Calculated properties

Calculations on atomic N on Rh(100) with rev-vdW-DF2 yield a shortest bond from adsorbate N to surface Rh of 2.02 Å.